DFT results

crystal; symmetry; case; method; remark; E_vac − E_VBM [eV]; experiment
Br₇Nb₃S; P3m1, No. 156; freestanding sheet, 2 layers thick; TASK; doubtful; 6.2; -
AuAlS2; P2/c; (110) surface, 12.6 Å film; PBEsol; -; 5.9; -
BiInS; C2/m, No. 12; freestanding sheet, 2 layers thick; HSE06+D3; -; 5.1; -
RuBiSb; P21/c; (010) surface, 13.6 Å film; HSE12s; -; 4.7; -
BeCsF₃(100); P2₁2₁2₁, No. 19; film 9.6 angstroms in thickness; HSE06; -; 8.4; -
B3 aluminium arsenide(110); -; film 8.0 angstroms in thickness; HSE06@PBE; -; 5.8; AlAs (F-43m): ionisation energy = 6 eV
OSrTeZn(11-20); P6₃mc, No. 186; film 10.4 angstroms in thickness; r2SCAN; -; 4.8; -
ordered Ge₀.₄Si₀.₆(110); C2/c, No. 15; H-terminated 14.0 Å slab; PBEsol; -; 4.6; -